Simulation summary

outward transport of oxygen atoms at the ScSi (010) facet terminated by scandium, axes c < a < b, 1.7 O atoms/nm², from its most stable site 2.15 to 4.3 Å deep to that up to 2.15 Å deep by rev-vdW-DF2 (remark: not checked against measurements; run without spin, though it may be magnetic) => overall activation barrier Ea (not ZPE-corrected) 1.14 eV, ZPE(TS) − ZPE(IS) -0.01 eV, frequency factor at 300 °C 5.9e+12 s⁻¹
initially bare rutile GeO2(110), after adsorbing 0.9 HBr per nm², reaction HBr(g) → HBr(surface, split or whole), 1.07 nm² cell by r2SCAN+rVV10 (remark: not checked against measurements; sensitive to the slab's thickness) => mean energy of reaction for building up this coverage from zero -1.91 eV
AlN(0001) with 75% F coverage relative to the top-layer Al sites, surface Al atom (bonded to 3 N, and to F of the adsorbate; 4.4 Å below the adsorbate-free surface's top heavy atom) beside reacted CF2 (split into C (on Al and N) and 2 × F (on Al)), 1.00 nm⁻² coverage by HSE06 ΔSCF on r2SCAN+rVV10 geometries (remark: its lab check passed, but had no case like this; the slab has an unscreened polarization field; the slab's own field lowers the top's lines by roughly 0.55 eV against the substrate's; other products may be lower) => Al 2p3/2 BE shift from the substrate signal 0.72 eV
monoclinic HfO2(-111) fluorinated to 18.3 F atoms/nm², surface Hf atom (bonded to 4 F and 4 O; 2.3 Å below the adsorbate-free surface's top heavy atom) beside intact adsorbed HF, 0.76 nm⁻² coverage by PBEsol ΔSCF on r2SCAN+rVV10 geometries (remark: its lab check passed, but had no case like this; the surface is metastable, as it has a lower form; its calibration, in a metal, may not carry over; a bond of the surface opens; less sure for a transition metal in a compound) => Hf 4f7/2 core ionization energy (relative to the vacuum level of the surface with no adsorbate, calibrated using one experimental peak) 24.48 eV
cleavage of the Ge–Ge bond in the Ge cluster model GeH2(GeH3)-GeH3 by aqueous OH⁻, 1 M etchant, no further explicit water, associative path by r2SCAN-D4/SMD//B3LYP-D4 (remark: this method missed its lab check; with so few waters the separated reactants lie too high, so the etchant seems too reactive) => relative Gibbs energy of the post-reaction complex (25 °C, separated reactants as zero) 23.7 kJ mol⁻¹
single titanium adatom at a close-packed step of Ag(100) by transition-state theory on r2SCAN+rVV10 (remark: this method missed its lab check on barriers; the adatom is metastable, as it's lower once it enters or rearranges the surface) => per-path rate constant for adatom hopping on the terrace at 25 °C 4500 s⁻¹, per-path rate constant for adatom hopping on the terrace at 100 °C 290000 s⁻¹, per-path rate constant for adatom hopping on the terrace at 250 °C 3.3e+07 s⁻¹, per-path rate constant for adatom hopping on the terrace at 400 °C 4.5e+08 s⁻¹
the aqueous cleavage of the P-O bond of PO(OH)2-OPO(OH)2 (a cluster model of phosphosilicate glass) by F⁻, 3 further explicit waters, etchant at 1 mol/L, associative path by LC-ωPBE-D3(BJ)/SMD//B3LYP-D4 (remark: this method missed its lab check) => Gibbs free energy barrier at 25 °C (largest rise from the reactants or any preceding minimum) 93.1 kJ mol⁻¹, log10 of the reaction rate per bond in 1/s from the Eyring equation at 25 °C with 1 M etchant -3.5
reaction 2 AlH3(N(CH3)3)(g) + WO2Cl2(g) → W(s) + 2 AlCl(g) + 4/3 N(CH3)3(g) + 2 CO(g) + 6 H2(g) + 1/3 N2(g) by ωB97M-V with measured sublimation enthalpies (remark: this method missed its lab check) => reaction enthalpy ΔH at T = 298 K 3.83 eV
Cu (#225), ordered alloy with Rh substituting for 1 of 16 Cu atoms, neutral Cu15Rh cell of space group Im-3m, uniaxial tension along [110], other stress components relaxed by RPBE => σ_true (tension, ε = 10%) 4.26 GPa
β-phase PbF2(111), ligand transfer F* + SiCl2(CH3)2 → Cl* + SiFCl(CH3)2, which hands Cl to a top Pb atom (originally bonded to 7 F), surface unit cell of 1.35 nm² by ωB97M-V//r2SCAN+rVV10 (remark: not checked against measurements; may include a rearrangement of the surface) => ΔE (separated reactants → separated products) -0.89 eV
bare CoSi2(111), ending in a Si-Co-Si trilayer, ordered monolayer of the carboxylic acid C9H18O2 (R-COOH → RCOO* + ½ H2, R = octyl), Γ = 5.47 molecules nm⁻², 2/cell by r2SCAN+rVV10 on rev-vdW-DF2 geometries (remark: not checked against measurements) => φ (uncoated substrate) 5.34 eV
MgZnO2 (Pmc21) with 12.5% of the Mg sites occupied by Ce (2.6×10²¹ cm⁻³), neutral dopants arranged periodically in an ordered alloy, fixed undoped r2SCAN cell, without spin-orbit interaction by TASK on r2SCAN geometries (remark: the same calculation in HSE06 missed its lab check; the mass is rough, as the band is strongly mixed) => electron Drude effective mass 0.765 mₑ, unscreened plasma energy ħω_p 2.18 eV
interstitial H near the a-Al2O3/a-Si3N4 interface, site in a-Si3N4 at 1.1 Å from interface no. 2, bound to 1 O in the +1 state and to 1 Al plus 1 Si in the -1 state by HSE06 hybrid DFT (remark: one site in one model; a metastable level; its depth differs with its charge; this method missed its lab check; includes rebonding) => configuration coordinate displacement ΔQ for the +1/0 transition 7.7 amu^½ Å
InP, defect pair of an In vacancy and a H interstitial defect, charge -1, spin 1/2, about Cs symmetry, nucleus: P with 4 In at 2.56 to 2.57 Å, 4.05 Å from the atom with the most spin by PBEsol on HSE06 geometries => Voronoi spin population of the atom 0.045 electrons
β-Ga2O3 (#12), Co replacing Ga, Ga site, CN = 6 (O), d_avg = 2.00 Å, M = 0 μB (q = 0), 1 μB (q = -1), metastable at q = -1 by r2SCAN meta-GGA (remark: the spin is unsure; a lower electronic state was found) => configuration coordinate displacement ΔQ for the 0/-1 transition 1.81 amu^½ Å, maximum displacement of any atom between the q = 0 and q = -1 geometries 0.18 angstrom
SiH3SiH2SiH2–H bond-breaking step Si3H8* → SiH3SiH2SiH2* + H* on Si-terminated t-MoSi2(112) with 1.8 C6H6 nm⁻² preadsorbed, 1.65 nm² surface supercell by rev-vdW-DF2 (remark: this method missed its lab check on clean surfaces' barriers; the clean surface's cell may differ in width) => ΔΔE_TS (covered − clean, each vs. gas phase) 0.30 eV